zabuyelite (Li2CO3) (C2/c); HSEsol; formation energy from the elements: -2.02 eV/atom; vs expt.: formation enthalpy = -1215.9 kJ/mol (298 K)